Simulation summary

- trigonal Po₂Th (No. 164): r²SCAN+rVV10 in-plane (ab) hole effective mass 2.0 m₀, c-axis hole effective mass 0.39 m₀
- triclinic C₂₂H₃₈O₆ (No. 1): r²SCAN+rVV10 hole eff. mass (4° from a) 3.0 m₀, hole effective mass at 4° from the normal to the ac plane 13 m₀
- C6H7NO2 (P-1): r²SCAN+rVV10 hole effective mass at 20 degrees from the crystallographic c direction 2.1 m₀, m_h* (13° from a*) 4.7 m₀, hole effective mass at 12° from the b axis 5.5 m₀
- trigonal At₆HfV (No. 162): r²SCAN+rVV10 in-plane (ab) hole effective mass 9.2 m₀, c-axis hole effective mass 10 m₀
- W3O8 (P2/c): r²SCAN+U m*_h (28° off [101]) 2.8 m₀, effective hole mass parallel to b 4.0 m₀, m*_h (15° off [101̄]) 12 m₀
- monoclinic ClNaO₂Se (No. 11): r2SCAN effective hole mass parallel to b 2.2 m₀, hole effective mass at 5° from the normal to the ab plane 5.2 m₀, hole eff. mass (5° from a) 10 m₀
- monoclinic KO₈Os₂Tl (No. 12): r2SCAN effective hole mass parallel to b 8.0 m₀
- tetragonal Al₂CS (No. 115): r2SCAN in-plane (ab) hole effective mass 1.1 m₀, c-axis hole effective mass 0.43 m₀
- monoclinic P₂Rb₄Se₉ (No. 15): r²SCAN+rVV10 m*_h (4° off [101̄]) 3.2 m₀, effective hole mass parallel to b 7.1 m₀, m_h* (30° from a*) 16 m₀
- trigonal BiNa₃ (No. 165): r²SCAN+rVV10 in-plane (ab) hole effective mass 0.96 m₀, c-axis hole effective mass 3.2 m₀
- monoclinic Br₂O₂Pb₂Zn (No. 12): r²SCAN+rVV10 m_h* (5° from a*) 0.71 m₀, effective hole mass parallel to b 0.84 m₀, hole effective mass at 5 degrees from the crystallographic c direction 1.6 m₀
- orthorhombic CdK₂Sb₂Sr (No. 26): r²SCAN+rVV10 c-axis hole effective mass 0.40 m₀, hole effective mass along a 0.50 m₀, effective hole mass parallel to b 3.3 m₀